With DFT-r2SCAN, we obtain for SnGe2O6 (100) (space group C2/c, #15) (O termination above Sn, from the bulk band edges) an ionization potential of 8.7 eV.

With CCSD(T) embedded in RPA+, we obtain for O diffusing interstitially in zincblende AlAs (-2 charge state) a migration barrier (in all three dimensions) of 2.43 eV.

Calculations on a N atom occupying a Te lattice site in ordered AgAlTe1.5S0.5 (space group C2, #5) (at (0, 0.7, 0), Wyckoff 2a) with DD-RSH-CAM yield a transition level above valence band (0/-1) of 0.07 eV and a transition level below conduction band (0/-1) of 2.47 eV.

With r2SCAN with HSE06 band edges, we obtain for a Be atom occupying an Al lattice site in strontium aluminum fluoride (SrAlF5) (space group P21/c, #14) (at (0.3, 0.21, 0.66) on a 4e lattice site) a unpaired electrons (charge 0) of 1 and a unpaired electrons (charge -1) of 0.00.

With DFT-r2SCAN, we obtain for the (101) surface of LaRhSi3 (space group I4mm) (ending in Si over Si and Rh) a work function of 4.9 eV.

With DFT-r2SCAN, we obtain for a (110)-oriented surface of V4Zn5 intermetallic (space group I4/mmm, #139) (3 Zn termination above V2Zn) a work function of 4.4 eV.

With DFT-HSE06, we obtain for Zr on Lu's site in Lu2Si2O7 (space group C2/m) an emission width at 300 K (hole capture at charge 0) of 0.73 eV.

Calculations on Ba8Pd3Pt intermetallic (space group R-3m, #166) with r2SCAN+rVV10 yield an exfoliation energy of 33.1 meV/Å², an exfoliation energy of 200 meV/atom, a layer states at Fermi level of 1.18 per eV per atom, a layer work function of 2.37 eV and a layer thickness between outermost nuclei of 3.32 Å.

Calculations on an O vacancy in wurtzite BeO (at the chemical potential limit most favorable to the defect) with r2SCAN with HSE06 band edges (remark: further charges may be stable) yield a formation energy with Fermi level in mid gap of 2.03 eV.

Calculations on a S atom occupying a Br lattice site in Rb2OHBr (space group P21/m, #11) (at the chemical potential limit most favorable to the defect) with r2SCAN+rVV10 with HSE06 band edges yield a formation energy with Fermi level at valence band top (charge +1) of 0.83 eV, a formation energy with Fermi level at valence band top (charge 0) of 1.65 eV and a formation energy with Fermi level at valence band top (charge -1) of 4.04 eV.

With DFT-r2SCAN, we obtain for the (10-10) surface of Zr6MnGe2 (space group P-62m) (ending in Zr over Ge) a surface energy of 1.7 J/m².

With DFT-r2SCAN, we obtain for a random alloy of Hf0.925Si0.075O2 (space group P21/c) a mixing energy of 38.9 meV/atom, an interaction parameter of 1.684 eV per shared site, a density of 9.71 g/cm³ and a volume above Vegard's law of 1.3 %.

With r2SCAN with HSE06 band edges, we obtain for N on O's site in BaLa2In2O7 (space group P42/mnm) (site 8h at 0 0.5 0.11, in the growth that favours it most) (remark: further charges may be stable) a formation energy with Fermi level at valence band top (charge +3) of -0.36 eV, a formation energy with Fermi level at valence band top (charge +2) of 0.72 eV, a formation energy with Fermi level at valence band top (charge +1) of 1.83 eV, a formation energy with Fermi level at valence band top (charge 0) of 2.95 eV and a formation energy with Fermi level at valence band top (charge -1) of 4.56 eV.

With r2SCAN+rVV10, we obtain for a (101)-oriented surface of potassium thallium bromide (KTlBr4) (space group Pnna, #52) (K termination above Br) a tensile surface stress averaged over directions of 0.1 N/m.

With r2SCAN with HSE06 band edges, we obtain for an Al atom occupying a Mg lattice site in Mg3B2O6 (space group Pnnm, #58) (2a site (0, 0, 0), most favorable growth conditions for the defect) (remark: further charges may be stable) a formation energy with Fermi level at valence band top (charge +1) of -3.35 eV.

Calculations on a N atom occupying a Se lattice site in In2TeSe2 (space group I41md, #109) with r2SCAN+rVV10 with HSE06 band edges yield a zero phonon line (electron capture at charge 0) of 1.34 eV, a relaxation energy (electron capture at charge 0) of 0.57 eV, a mean phonon energy (electron capture at charge 0) of 23 meV, a lower bound on the Huang Rhys factor (electron capture at charge 0) of 25.1, a classical barrier to nonradiative capture (electron capture at charge 0) of 0.26 eV and an emission peak if radiative (electron capture at charge 0) of 0.77 eV.